Simulation summary

According to PBE, RhCuAl2 (P4mm) (-1% biaxial strain in the (001) plane) has a V/N of 13.9 Å³/atom.